SnHf4O9 (C2)
functional: r2SCAN
remark: doubtful: two programs disagree under PBEsol
hole mass (harmonic mean over directions): 2.353 m_e

LiTaN₂ (I4̄2d)
functional: r2SCAN
density: 6.833 g/cm³
mean distance to the nearest neighbour: 1.994 Å
lattice constant a: 4.799 Å
lattice constant c: 9.114 Å
mean distance from the Ta site to its 4 nearest neighbours: 1.939 Å

Zr₂AgCd (P4/mmm)
functional: HSE06
remark: without LO-TO splitting
top optical phonon: 161 cm⁻¹

Fr₂AgAsCl₆ (Fm3̄m)
functional: MS-B86bl
volume: 31 Å³ per atom

ZrScRh₁₀ (C2/m)
functional: LDA
remark: doubtful: it includes the strain energy of another functional's geometry
energy of formation: -0.4 eV per atom

SrHSI (P6₃mc)
functional: HLE16
mean electronic relative permittivity: 2.786
long-wavelength refractive index (mean over directions): 1.669
birefringence (extraordinary less ordinary index): -0.036

CsRbLi₂Zn₂O₄ (C222), +1% uniaxial deformation along [001]
functional: r2SCAN+D3(BJ)-ATM
remark: without LO-TO splitting
top optical phonon: 565 cm⁻¹

D0a NbNi₃, -1% uniaxial deformation along [010]
functional: r2SCAN
density of states within about 0.2 eV of the Fermi level: 0.616 states/eV per atom
energy relative to the unstrained cell: 1.168 meV/atom
uniaxial stress, positive in tension: -3.177 GPa

Ba₂AlVO₆ (Fm3̄m)
functional: N12
Poisson's ratio (Hill average): 0.232
longitudinal speed of sound in a polycrystal: 7.087 km/s
transverse speed of sound in a polycrystal: 4.188 km/s
elastic Debye temperature: 609.7 K

ScRuPtSn (I4̄m2)
functional: r2SCAN
resistivity times mean free path, ρλ (in the basal plane): 67.78 10⁻¹⁶ Ω m²
resistivity times mean free path, ρλ (along c): 6.361 10⁻¹⁶ Ω m²

TiNb3C2P2 (P3m1)
functional: r2SCAN
energy of formation: -1.0 eV per atom

Rb2SnCl4Br2 (I4/mmm)
functional: GAM
volume: 33 Å³ per atom